{"formula": "MgNiO2", "sg": "P4/mmm", "xc": "r2SCAN+U", "bulk modulus [GPa]": 189}
{"formula": "Sc12C5O", "sg": "C2/m", "xc": "r²SCAN", "bulk modulus [GPa]": 87}
{"formula": "ScCo4Ga8", "sg": "I4/mmm", "xc": "r²SCAN", "bulk modulus [GPa]": 126}
{"formula": "LaCoRuGe2", "sg": "I-4m2", "xc": "r²SCAN", "bulk modulus [GPa]": 120}
{"formula": "Sr3Rh7Cu2", "sg": "R-3m", "xc": "r²SCAN", "bulk modulus [GPa]": 126}
{"formula": "Ba2MgH6", "sg": "P-3m1", "xc": "r²SCAN", "bulk modulus [GPa]": 40}
{"formula": "ScCu5", "sg": "P6/mmm", "xc": "r²SCAN", "bulk modulus [GPa]": 134}
{"formula": "BaB2Se4", "sg": "Cc", "xc": "r2SCAN+rVV10", "bulk modulus [GPa]": 32}
{"formula": "SrCa2PN", "sg": "P4/mmm", "xc": "r²SCAN", "bulk modulus [GPa]": 63}
{"formula": "YReB4", "sg": "Pbam", "xc": "r²SCAN", "bulk modulus [GPa]": 238}
{"formula": "PtSe2O5", "sg": "C2/c", "xc": "r2SCAN+rVV10", "bulk modulus [GPa]": 28}
{"formula": "ZnV2O4", "sg": "P1", "xc": "r2SCAN+U", "bulk modulus [GPa]": 190}
{"formula": "AgAsS2O8", "sg": "R-3", "xc": "r²SCAN", "bulk modulus [GPa]": 45}
{"formula": "FeTa2S6", "sg": "Cm", "xc": "r2SCAN+rVV10", "bulk modulus [GPa]": 52}
{"formula": "Mg2ZnSb2", "sg": "Ibam", "xc": "r²SCAN", "bulk modulus [GPa]": 48}
{"formula": "NiPt2Cu", "sg": "R-3m", "xc": "r²SCAN", "bulk modulus [GPa]": 219}
{"formula": "C4H10I3NZr", "sg": "P-1", "xc": "r2SCAN+rVV10", "bulk modulus [GPa]": 8}
{"formula": "Hf6MnIn2", "sg": "P-62m", "xc": "r²SCAN", "bulk modulus [GPa]": 105}
{"formula": "YbCo2Al8", "sg": "Pbam", "xc": "r²SCAN", "bulk modulus [GPa]": 109}
{"formula": "Ba2TiSe2S2", "sg": "I4/mmm", "xc": "r2SCAN+rVV10", "bulk modulus [GPa]": 59}
{"formula": "MnTi4S8", "sg": "C2/m", "xc": "r²SCAN", "bulk modulus [GPa]": 53}
{"formula": "Sc2PdGa8", "sg": "P4/mmm", "xc": "r²SCAN", "bulk modulus [GPa]": 90}
{"formula": "TaNb12Pt3", "sg": "Pmmm", "xc": "r²SCAN", "bulk modulus [GPa]": 209}
{"formula": "Ba6P3O", "sg": "Cmc21", "xc": "r2SCAN+rVV10", "bulk modulus [GPa]": 30}
{"formula": "Hf6IrAs2", "sg": "P-62m", "xc": "r²SCAN", "bulk modulus [GPa]": 149}
{"formula": "ZnInGa5", "sg": "P4/mmm", "xc": "r²SCAN", "bulk modulus [GPa]": 53}
{"formula": "La2CuTi3O10", "sg": "I-4m2", "xc": "r²SCAN", "bulk modulus [GPa]": 147}
{"formula": "MnP2S6", "sg": "C2", "xc": "r2SCAN+rVV10", "bulk modulus [GPa]": 27}
{"formula": "MnSc3Se6", "sg": "R3", "xc": "r²SCAN", "bulk modulus [GPa]": 67}
{"formula": "La6Al2Ge", "sg": "P-62m", "xc": "r²SCAN", "bulk modulus [GPa]": 41}
{"formula": "WMoFeB2", "sg": "Imm2", "xc": "r²SCAN", "bulk modulus [GPa]": 301}
{"formula": "NbCoRuZn", "sg": "F-43m", "xc": "r²SCAN", "bulk modulus [GPa]": 201}